Crystal, Symmetry, Case, Functional, Remark, Result
Mg1 Rh5 Ti4, #123, "(110) slab, 6.6 Å thick film", optB88-vdW, doubtful: it includes the strain energy of another functional's geometry, E_surf 1.85 J/m²
Al2 C2 Ti3 W1, #156, "Zr at the Ti position (Zr_Ti) (site 2 of 3), 1 in every 12 substituted", HSE03+SOC, -, DOS within ~0.4 eV of EF 0.307 states/eV per atom
Ru3 V1, #221, "(111) slab, 6.5 Å thick film", hybrid DFT (HSE06), -, theoretical bandgap energy 0.00 eV
Ag1 In2 Ni1 Pd1, #156, "Zn at the Pd position (Zn_Pd) (next to 6 Ag, 2 In and 3 Ni), 1 in every 6 substituted", BEEF-vdW, -, DOS within ~0.4 eV of EF 0.470 states/eV per atom
TiV2WN2, Imm2, "(100) surface, 5.9 Å film", PET-OMAD-S (machine-learned potential), -, E_surf 2.24 J/m²
Hf2TaRu, P4/mmm, -, DFT-PBEsol, -, DOS within ~0.4 eV of EF 0.879 states/eV per atom
Cd2HgSSe2, P3m1, "(11-20) surface, 10.6 Å film", DFT (LDA), -, theoretical bandgap energy 0.91 eV
Ba4ZnAg2Al, Pmm2, -, PET-OMat-S (machine-learned potential), -, cell volume per atom 37.2 A^3/atom
B2 La1 Mn2, #69, -, BLYP, -, net magnetic moment μ 0.59 μB per atom
Cd1 Pb4 S5, #79, "(110) slab, 12.9 Å thick film", TM, -, electron affinity 3.04 eV
Ca1 Si8 Y3, #115, "neutral Si vacancy defect (Vac_Si) (site 1 of 4), periodic cell with 24 atoms", DFT-PBEsol, -, DOS within ~0.4 eV of EF 0.323 states/eV per atom
Cu3 In8 Ir1, #221, -, DFT (r2SCAN), -, mass density 8.582 g/cc; ⟨dNN⟩ 2.734 angstrom; lattice constant a 6.315 angstrom; average distance from Ir to its 8 nearest neighbors 2.736 angstrom; average distance from Cu to its 8 nearest neighbors 2.734 angstrom
Au1 C2 Cu1 V4, #187, "(112̄0) slab, 7.2 Å thick film", DFT (r2SCAN), -, DOS within ~0.2 eV of EF 0.836 states/eV per atom
Hf1 O6 Pt2, #162, -, hybrid DFT (HSE06), -, theoretical Eg^dir 3.408 eV
Mo2 O3, #167, -, PET-OMAD-S (machine-learned potential), -, cell volume per atom 10.4 A^3/atom
O9 Pb3 Sn1 Ti1 Zr1, #8, -, DFT (r2SCAN), doubtful, average electron effective mass 0.65 m_0
Pt6CuSb, P4/mmm, "Zn substituting for Pt (next to 4 Cu and 8 Pt), 1 in 24", hybrid DFT (HSE06), -, DOS within ~0.4 eV of EF 0.442 states/eV per atom
Bi1 Ru2 Sc1, #225, -, DFT-PBEsol, -, minimum optical phonon frequency ω_min at the Γ point (imaginary modes negative) 163.7 cm⁻¹
O4 Sm1 V1, -, "film with its surfaces parallel to the (101) planes, ~9 Å thick", DFT-PBEsol, -, theoretical bandgap energy 0.00 eV
ordered BaIn₀.₅Ga₁.₅Ge₂, #115, "Zn at the In position (Zn_In), 1 in every 4 substituted", SOGGA, -, DOS within ~0.4 eV of EF 0.349 states/eV per atom
alpha-SrSiO3, C2/c, "H substituting for O (site 4 of 5), 1 in 18", DFT-PBEsol, -, substitutional energy 6.78 eV
Cr6 La1 S8, #148, "Cl at the S position (Cl_S) (3-fold site), 1 in every 16 substituted", DFT (r2SCAN), -, lattice constant a 8.796 angstrom; c 11.10 angstrom; average nearest-neighbor distance at the 3-coordinate dopant site 2.308 angstrom; relative change in mean atomic volume 0.312 %
Ru1 Sn1, #221, "neutral H interstitial (Hᵢ), 32-atom simulation cell, Sn-rich chemical potentials", rVV10, doubtful: it includes the strain energy of another functional's geometry, defect formation energy 1.41 eV
Al4 Cu1 Ni3, #229, "neutral Ni vacancy defect (Vac_Ni), periodic cell with 32 atoms", SG4, -, DOS within ~0.4 eV of EF 0.351 states/eV per atom